- beta-Sn in I41/amd, +2.4% uniaxial strain along [001]: r2SCAN strain averaged over the two transverse directions -0.566 %
- V₅Ir in Cmmm, at 8 GPa: BEEF-vdW DOS within ~0.2 eV of EF 0.795 states/eV per atom
- Mo4Pd4AgAu3 in C2: PBEsol ΔEf 0.1 eV atom⁻¹
- V₅Al₂C₃ in R3̄m: SevenNet-l3i5 (machine-learned potential) ΔEf -0.6 eV atom⁻¹